Simulation summary

Ni$_4$Ti$_3$ (space group R$\bar{3}$, rhombohedral), bismuth-on-titanium substitution (BiTi), 1 in every 12 substituted by DFT-LDA (remark: doubtful: it includes the strain energy of another functional's geometry) => substitution energy 1.26 eV
PtAu3 (space group Pmmm), neutral Pt-on-Au antisite (next to 8 Au and 4 Pt), 32-atom cell, Pt-rich by HSE06 hybrid DFT (remark: doubtful: it includes the strain energy of another functional's geometry) => formation energy 0.17 eV
HgK$_2$Se$_4$Sn (100) surface (space group I$\bar{4}$2m, tetragonal), d$_{slab}$ = 12.0 Å by LAK => electron affinity 3.58 eV
TaNb2 (space group Cmmm) by HSE06 hybrid DFT => density of states within about 0.2 eV of the Fermi level 1.182 states/eV per atom